DFT results

[r²SCAN+U] orthorhombic Bi3CoO6 [Cmc21, #36]: average partial charge on bismuth by Bader partitioning = 1.95 e, average partial charge on cobalt by Bader partitioning = 1.56 e, average partial charge on oxygen by Bader partitioning = -1.24 e
[r²SCAN+rVV10] trigonal RbInSnCl6 [P312, #149]: average partial charge on rubidium by Bader partitioning = 0.88 e, average partial charge on indium by Bader partitioning = 1.76 e, average partial charge on tin by Bader partitioning = 1.35 e, average partial charge on chlorine by Bader partitioning = -0.67 e